Simulation summary

SrCuSb2 (space group P4/nmm) by r2SCAN+rVV10 → average Bader charge of Sr 1.38 e, average Bader charge of Cu -0.09 e, average Bader charge of Sb -0.64 e
Ag5MnTe6 (space group No. 12) by r2SCAN+rVV10 → magnetization M 0.3 μB per atom
La2Ir4Sb3As (space group No. 115) by DFT (r2SCAN) → antimony 5s occupation number per atom 1.5, occupied Sb 5s band center relative to the Fermi level -10.59 eV, antimony 5p occupation number per atom 3.2, occupied Sb 5p band center relative to the Fermi level -4.39 eV, arsenic 4s occupation number per atom 1.6, occupied As 4s band center relative to the Fermi level -11.96 eV
Sr2GaGe3 (space group Cm) by DFT (r2SCAN) → ε2 at 3 eV excluding the intraband (Drude) term 17, ε2 at 5 eV excluding the intraband (Drude) term 8.0
CaFe4Ge6 (space group No. 121) by DFT (r2SCAN) → average Bader charge of Ca 1.37 e, average Bader charge of Fe -0.05 e, average Bader charge of Ge -0.19 e
Y5BiS4 (space group No. 12) by DFT (r2SCAN) → occupied S 3p band center relative to the Fermi level -5.48 eV
K2LiP (space group No. 63) by r2SCAN+rVV10 → average Bader charge of K 0.72 e, average Bader charge of Li 0.84 e, average Bader charge of P -2.28 e
U2CmO6 (space group No. 9) by r2SCAN+U → VB effective density of states at 300 K 1.8e+20 cm^-3, energy offset ΔE to the next same-spin valence band 0.03 eV, absolute energy difference between the majority- and minority-spin VBMs 2.60 eV